{"compound": "monoclinic ZnV₂Te₄", "space_group": "C2/m", "method": "PBEsol", "formation energy from the elements [eV atom⁻¹]": -0.25}